Simulation summary

We ran RPBE on the Σ33 [1-10](441) symmetrical tilt grain boundary in body-centered cubic molybdenum (remark: not checked against measurements) and found that its W_sep is 3.84 J/m^2. We ran r²SCAN on the (21-34) twin boundary in hcp Ru (remark: not checked against measurements) and found that its W_sep is 4.90 J/m^2. We ran RPBE on the (11-23) twin boundary in WC-type MoP (remark: not checked against measurements) and found that its W_sep is 2.64 J/m^2. When MnP-type NiSi(010) / 28.1 O atoms nm⁻² / MnP-type NiSi(010) (written bottom/top, parallel close-packed rows) is calculated with RPBE (remark: the same calculation in r2SCAN missed its lab check; an idealized interface; the parted faces rebuild; a lower structure may exist), the work of separation at the weakest cut is 0.70 J/m^2. When the Rh-Rh contact between fcc (001) faces with interfacial C at 6.9 at/nm² (written bottom/top, parallel close-packed rows) is calculated with PBEsol (remark: the same calculation in r2SCAN missed its lab check; an idealized interface), the work of separation at the weakest cut is 4.12 J/m^2. We ran RPBE on the Al-terminated θ-CuAl2(110) / 3.3 N atoms per nm² / Al2-terminated θ-CuAl2(110) junction (listed from the bottom up, close-packed rows parallel) (remark: the same calculation in r2SCAN missed its lab check; an idealized interface) and found that its work of separation at the weakest cut is 1.93 J/m^2. When the (307)[010] symmetric tilt grain boundary in WSi2 with the C11b structure is calculated with r²SCAN (remark: not checked against measurements; the cut leaves faces that lie above the crystal's plain ones), the W_sep is 3.93 J/m^2. When the Σ59 (553)[1-10] symmetric tilt grain boundary in fluorite NiSi2 is calculated with r²SCAN (remark: not checked against measurements), the W_sep is 1.50 J/m^2. When the (11-23)[1-100] symmetric tilt grain boundary in hcp Ti is calculated with r²SCAN (remark: not checked against measurements; r2SCAN puts another bulk phase lower; the work of separation may be too high; may not be converged; may depend on the cell's size; the boundary is a wide layer), the W_sep is 3.63 J/m^2. When the Σ17 (334)[1-10] symmetric tilt grain boundary in rock-salt TiN is calculated with PBEsol (remark: not checked against measurements), the W_sep is 4.26 J/m^2. When the D022 Al3Ti(112) / 7.3 Cl atoms per nm² / D022 Al3Ti(112) junction (listed from the bottom up, close-packed rows parallel, the two leads aligned) is calculated with RPBE (remark: the same calculation in r2SCAN missed its lab check; an idealized interface; a small or negative work is unsure), the work of separation at the weakest cut is -0.10 J/m^2. We ran PBEsol on Σ3 (55-7)/(-1-13)[1-10] asymmetric tilt grain boundary in fcc Au (remark: not checked against measurements; a lower structure may exist; may depend on the cell's size) and found that its W_sep is 1.85 J/m^2.